Calculated properties

Task: estimate the GFN1-xTB (tight binding) result for InGaAl2P4 (P-42m) (+0.8% uniaxial strain along [001]).
Answer: energy relative to the unstrained cell 0.266 meV/atom and uniaxial stress, positive in tension 0.481 GPa

Q: What does HSE06 give for V4WAl (P4/mmm)?
A: The computed band gap is 0.00 eV.